{"formula": "PdPtCo2Si2", "sg": "P-4m2", "case": "under uniaxial strain of +3% in the [001] direction", "xc": "GGA-PBE", "volume per atom [Å^3/atom]": 14}